DFT results

Compound & System & Method & Remark & Result \\
\hline
bare monoclinic HfO2(-111) & surface Hf atom (bonded to 6 O, and to F of the adsorbate; 0.9 Å below the adsorbate-free surface's top heavy atom; one of 2 alike) beside intact adsorbed octafluorocyclobutane, coverage 0.76 per nm² & r2SCAN ΔSCF on r2SCAN+rVV10 geometries & its lab check passed, but had no case like this; less sure for a transition metal in a compound & Hf 4f7/2 relative binding energy (substrate line set to zero) -0.04 eV; initial-state term of ΔE_B(Hf 4f7/2) relative to the substrate line -0.19 eV; final-state term of ΔE_B(Hf 4f7/2) relative to the substrate peak 0.15 eV \\
(101)-oriented α-cristobalite SiO2 with a single-silanol surface concentration of 4.9 × 10¹⁴ cm⁻² & Hf atom (in C12H14Hf; bonded to 10 C, and to O of the surface) of the adsorbed product of the step O-Hf(MeCp)2(OMe)* + H → O-Hf(MeCp)2* + MeOH (earlier: Hf(MeCp)2Me(OMe) binds at O-H and loses Me as CH4), coverage 0.61 per nm² & PBEsol ΔSCF on r2SCAN+rVV10 geometries & not checked against measurements; the product may have lower forms; about the mean of a spin-split line; less sure for a transition metal in a compound & core-level Hf 4f7/2 binding-energy shift (relative to Hf bonded to O and 11 C in gaseous Hf(MeCp)2Me(OMe)) 0.02 eV \\
β-Si3N4 (0001) with surface densities of 6.0 nm⁻² for NH2 and 6.0 nm⁻² for NH & Hf atom (in C2H11AlHfN3; bonded to 3 N, and to 4 N of the surface) of the adsorbed product of the step Hf-N-H* + AlMe3 → Hf-N-AlMe2* + CH4 (earlier: HfCl4 binds at N-H and loses Cl as HCl, then NH3 replaces the grafted group's Cl with NH2, releasing HCl (three times)), coverage 0.67 per nm² & HSE06 ΔSCF on r2SCAN+rVV10 geometries & not checked against measurements; the product may have lower forms; less sure for a transition metal in a compound & Hf 4f7/2 chemical shift referenced to the hafnium atom bonded to 4 Cl in the free HfCl4 molecule -5.22 eV \\